compound & space group & case & functional & remark & lowest eigenvalue of the elastic dipole tensor in charge state -1, with the Fermi level at the VBM (positive for lattice expansion) [eV] & middle principal elastic dipole moment at charge -1, Fermi level at VBM (sign convention: positive expands the crystal) [eV] & largest eigenvalue of the defect force-dipole tensor at charge -1, with the Fermi level at the valence band edge (positive when the defect expands the lattice) [eV] \\
\hline
diamond cubic Si & Fd-3m & Ga on Si's site next to Sn on Si's site, in its lowest form at each charge & DD-r2SCAN & the pair may not be bound & 8.5 & 8.8 & 8.8 \\